| Formula | Symmetry | Case | Functional | Result |
|---|---|---|---|---|
| NiPdSn2 | P2_1/m | - | HSE06 | volume 17.5 Å³ per atom |
| Cd2MgSe3 | Immm | lattice parameters set to Ca2MgSe3 values | HSE06 | theoretical band gap 0.70 eV |